Formula; System; Method; Remark; Initial-state Zn 1s core-level binding energy shift relative to the Zn average in the defect-free film [eV]; Zn 1s binding energy shift without final-state effects, relative to the same atom in the absence of the defect [eV]
amorphous InGaZnO4 quenched at 3 K/ps; "Zn atom (bonded to 5 O; 3.15 Å from the defect) at interstitial H (charge +1; as a hydroxyl; nearest metals Ga at 2.5 Å, In at 2.7 Å, Ga at 2.9 Å, In at 3.1 Å and Zn at 3.1 Å)"; DFT-r2SCAN; "not checked against measurements; a learned potential made the glass; without the cell's charged background, about 0.2 eV higher per unit of positive charge; with the core hole its sign may differ"; -0.13; 0.03
non-crystalline Ga-Zn oxide of metal composition Ga:Zn = 1:2; "Zn atom (with a share of the trapped electrons; neighbours O at 1.99, 2.02 and 2.03 Å; nearest metal Zn at 2.61 Å; 1.51 Å from the defect) at an O vacancy (charge 0; the missing O was bonded to 4 Zn; nearest metals Zn at 1.5 Å, Zn at 1.6 Å, Zn at 1.9 Å, Zn at 2.2 Å and Zn at 3.1 Å)"; DFT-r2SCAN; "not checked against measurements; a learned potential made the glass; with the core hole its sign may differ"; 1.02; 0.98
non-crystalline Ga-Zn oxide of metal composition Ga:Zn = 1:1; "Zn atom (bonded to 4 O; 2.93 Å from the defect) at interstitial H (charge +1; as a hydroxyl; nearest metals Ga at 2.4 Å, Zn at 2.4 Å, Ga at 2.7 Å, Ga at 2.7 Å and Zn at 2.9 Å)"; DFT-r2SCAN; "not checked against measurements; a learned potential made the glass; includes a lasting rearrangement of the glass; without the cell's charged background, about 0.2 eV higher per unit of positive charge; with the core hole its sign may differ"; -0.21; 0.09
non-crystalline In-Zn oxide of metal composition In:Zn = 1:5; "Zn atom (bonded to 4 O; 3.47 Å from the defect) at interstitial H (charge -1; as H on metal; nearest metals Zn at 1.7 Å, Zn at 1.7 Å, Zn at 2.9 Å, Zn at 3.1 Å and Zn at 3.2 Å)"; DFT-r2SCAN; "not checked against measurements; a learned potential made the glass; usually not the lowest form at this charge; without the cell's charged background, about 0.2 eV higher per unit of positive charge; with the core hole its sign may differ"; 0.08; 0.15
amorphous multicomponent oxide with In, Ga and Zn cations in a mole ratio of 5:1:3; "Zn atom (neighbours O at 1.87, 1.94, 2.05 and 2.14 Å; nearest metal Zn at 2.78 Å; 2.74 Å from the defect) at an O vacancy (charge +2; the missing O was bonded to 2 In and 2 Zn; nearest metals In at 2.3 Å, In at 2.5 Å, Zn at 2.5 Å, Zn at 2.7 Å and Zn at 2.8 Å)"; DFT-r2SCAN; "not checked against measurements; a learned potential made the glass; includes a lasting rearrangement of the glass; without the cell's charged background, about 0.2 eV higher per unit of positive charge; with the core hole its sign may differ"; 0.45; 0.57
amorphous Ga-Zn oxide (Ga:Zn = 1:5); "Zn atom (bonded to 5 O; to 4 O without the defect; 2.95 Å from the defect) at an O vacancy holding two H (charge +2; as one H on metal and a hydroxyl; the missing O was bonded to 1 Ga and 3 Zn; nearest metals Ga at 1.7 Å, Zn at 2.1 Å, Zn at 2.1 Å, Zn at 2.3 Å and Zn at 3.4 Å)"; DFT-r2SCAN; "not checked against measurements; a learned potential made the glass; without the cell's charged background, about 0.2 eV higher per unit of positive charge; with the core hole its sign may differ"; -0.10; -0.14
amorphous multicomponent oxide with In, Ga and Zn cations in a mole ratio of 1:3:6; "Zn atom (bonded to 4 O; 3.99 Å from the defect) at interstitial H (charge +1; as a hydroxyl; nearest metals Ga at 2.4 Å, Ga at 2.5 Å, Zn at 2.6 Å, Zn at 2.7 Å and Ga at 2.9 Å)"; DFT-r2SCAN; "not checked against measurements; a learned potential made the glass; without the cell's charged background, about 0.2 eV higher per unit of positive charge; with the core hole its sign may differ"; 0.12; 0.17
amorphous In-Zn oxide (In:Zn = 2:1); "Zn atom (bonded to 4 O; 3.10 Å from the defect) at an O vacancy (charge +2; the missing O was bonded to 3 In; nearest metals In at 2.3 Å, In at 2.3 Å, In at 2.4 Å, Zn at 3.1 Å and In at 3.6 Å)"; DFT-r2SCAN; "not checked against measurements; a learned potential made the glass; without the cell's charged background, about 0.2 eV higher per unit of positive charge; with the core hole its sign may differ"; 0.20; -0.10